We ran PET-OMat-S (machine-learned potential) on TaTi4Tl3 [Cmmm, No. 65] and found that its formation enthalpy is 0.09 eV per atom.
We ran r2SCAN on NbPt2Pd6 (0 0 1) [C2/m, No. 12] (d_slab = 17.7 Å) and found that its workfunction is 4.94 eV.
We ran PBEsol+DMFT on Au_Rh in ZrRh3B [Pm-3m, No. 221] (1/24 substitution) and found that its maximum PM-phase persistent d-shell moment is 0.049 μ_B and its largest unscreened (instantaneous) d-shell local moment is 1.221 μ_B.
We ran r2SCAN on the (110) surface of TiNi2Cu [P4/mmm] (4.3 Å film) and found that its workfunction is 4.52 eV.
We ran r2SCAN on CoNiPt2Se8 [P1, No. 1] and found that its calculated bandgap energy is 0.00 eV.
When Ge2Si5C (0 1 0) [Cm, No. 8] (d_slab = 7.3 Å) is calculated with HSE06 (remark: doubtful: it includes the strain energy of another functional's geometry), the specific surface energy is 1.02 J/m^2.
We ran r2SCAN on Sc_Cu in stannite Cu2CdSnSe4 [I-42m, No. 121] (1/10 substitution) and found that its cell length a is 5.892 Å, its unit cell dimension c is 11.65 Å, its average of the 4 shortest interatomic distances from the doping site is 2.586 Å and its change in cell volume per atom is 2.978 %.
We ran BEEF-vdW on a (110) thin film of Fe2Ge (about 11 Å thick, with cobalt in place of the outermost iron) and found that its magnetic moment is 1.28 Bohr magnetons per atom.